## 4H-SiC (P63mc, No. 186), iron substitutional on silicon, 4H polytype, Si(h) site, q = 0, defect concentration 1×10²⁰ cm⁻³
HSE06 (partly with r²SCAN force constants) + T-matrix and Boltzmann transport results
remark: the same calculation in r2SCAN missed its lab check; from a small supercell, whose images affect the defect strongly
average mass-only phonon-defect scattering rate at 2 THz: 0.076 ns⁻¹
average mass-only phonon-defect scattering rate at 3 THz: 0.44 ns⁻¹
average mass-only phonon-defect scattering rate at 4 THz: 1.8 ns⁻¹
average mass-only phonon-defect scattering rate at 6 THz: 22 ns⁻¹
average mass-only phonon-defect scattering rate at 8 THz: 99 ns⁻¹
average mass-only phonon-defect scattering rate at 12 THz: 46 ns⁻¹

## GaAs, manganese substitutional on gallium, q = -1, S = 5/2, without phonon–carrier scattering, n_def = 1×10²⁰ cm⁻³
PBEsol (partly with r²SCAN force constants) + T-matrix and Boltzmann transport results
remark: the same calculation in r2SCAN missed its lab check on dopants that give free carriers; leaves out scattering by the defect's spin or reorientation
average mass-only phonon-defect scattering rate at 0.5 THz: 0.00061 ns⁻¹
average mass-only phonon-defect scattering rate at 1 THz: 0.012 ns⁻¹
average mass-only phonon-defect scattering rate at 1.5 THz: 0.11 ns⁻¹
average mass-only phonon-defect scattering rate at 2 THz: 0.89 ns⁻¹
average mass-only phonon-defect scattering rate at 3 THz: 2.7 ns⁻¹
average mass-only phonon-defect scattering rate at 4 THz: 0.40 ns⁻¹

## c-BN, beryllium substitutional on boron, charge -1, defect conc. 1E20 cm-3, w/o free-carrier scattering
PBEsol (partly with r²SCAN force constants) + T-matrix and Boltzmann transport results
remark: the same calculation in r2SCAN missed its lab check on dopants that give free carriers
average mass-only phonon-defect scattering rate at 3 THz: 0.00048 ns⁻¹
average mass-only phonon-defect scattering rate at 4 THz: 0.0015 ns⁻¹
average mass-only phonon-defect scattering rate at 6 THz: 0.0082 ns⁻¹
average mass-only phonon-defect scattering rate at 8 THz: 0.028 ns⁻¹
average mass-only phonon-defect scattering rate at 12 THz: 0.18 ns⁻¹
average mass-only phonon-defect scattering rate at 16 THz: 0.83 ns⁻¹

## ZnO, yttrium substitutional on zinc, charge +1, defect conc. 1E20 cm-3, w/o free-carrier scattering
PBEsol (partly with r²SCAN force constants) + T-matrix and Boltzmann transport results
remark: the same calculation in r2SCAN missed its lab check on dopants that give free carriers
average mass-only phonon-defect scattering rate at 1.5 THz: 0.16 ns⁻¹
average mass-only phonon-defect scattering rate at 2 THz: 0.74 ns⁻¹
average mass-only phonon-defect scattering rate at 3 THz: 7.1 ns⁻¹
average mass-only phonon-defect scattering rate at 4 THz: 5.9 ns⁻¹

## alpha-Al2O3 (R-3c), Ru on Al's site, charge -1, no free-carrier scattering, 1e20 defects/cm³
r²SCAN + T-matrix and Boltzmann transport results
remark: this method missed its lab check on dopants that give free carriers
average mass-only phonon-defect scattering rate at 2 THz: 0.68 ns⁻¹
average mass-only phonon-defect scattering rate at 3 THz: 5.4 ns⁻¹
average mass-only phonon-defect scattering rate at 4 THz: 38 ns⁻¹
average mass-only phonon-defect scattering rate at 6 THz: 200 ns⁻¹
average mass-only phonon-defect scattering rate at 8 THz: 82 ns⁻¹
average mass-only phonon-defect scattering rate at 12 THz: 42 ns⁻¹

## AlN, hydrogen substitutional on nitrogen, q = -1, S = 1/2, H displaced into an interstitial-vacancy-like configuration, defect density 1e20 cm⁻³, without electron-phonon scattering
PBEsol (partly with r²SCAN force constants) + T-matrix and Boltzmann transport results
remark: the same calculation in r2SCAN missed its lab check on dopants that give free carriers; leaves out scattering by the defect's spin or reorientation; the change in the bonds probably reaches beyond the atoms calculated; from a small supercell, whose images affect the defect strongly
average mass-only phonon-defect scattering rate at 2 THz: 0.029 ns⁻¹
average mass-only phonon-defect scattering rate at 3 THz: 0.14 ns⁻¹
average mass-only phonon-defect scattering rate at 4 THz: 0.40 ns⁻¹
average mass-only phonon-defect scattering rate at 6 THz: 1.9 ns⁻¹
average mass-only phonon-defect scattering rate at 8 THz: 8.1 ns⁻¹
average mass-only phonon-defect scattering rate at 12 THz: 5.7 ns⁻¹

## C (Fd-3m, No. 227), substitutional nitrogen, neutral charge state, 1 unpaired electron, defect concentration 1 × 10²⁰ cm⁻³
PBEsol (partly with r²SCAN force constants) + T-matrix and Boltzmann transport results
remark: the same calculation in r2SCAN missed its lab check; leaves out scattering by the defect's spin or reorientation; from a small supercell, whose images affect the defect strongly
average mass-only phonon-defect scattering rate at 4 THz: 0.0013 ns⁻¹
average mass-only phonon-defect scattering rate at 6 THz: 0.0067 ns⁻¹
average mass-only phonon-defect scattering rate at 8 THz: 0.023 ns⁻¹
average mass-only phonon-defect scattering rate at 12 THz: 0.16 ns⁻¹
average mass-only phonon-defect scattering rate at 16 THz: 0.94 ns⁻¹
average mass-only phonon-defect scattering rate at 24 THz: 2.6 ns⁻¹

## cubic BAs, gallium substitutional on boron, uncharged defects, concentration 1×10^20 cm^-3
r²SCAN + T-matrix and Boltzmann transport results
remark: this method missed its lab check
average mass-only phonon-defect scattering rate at 1.5 THz: 0.16 ns⁻¹
average mass-only phonon-defect scattering rate at 2 THz: 0.58 ns⁻¹
average mass-only phonon-defect scattering rate at 3 THz: 5.0 ns⁻¹
average mass-only phonon-defect scattering rate at 4 THz: 37 ns⁻¹
average mass-only phonon-defect scattering rate at 6 THz: 23 ns⁻¹
average mass-only phonon-defect scattering rate at 8 THz: 14 ns⁻¹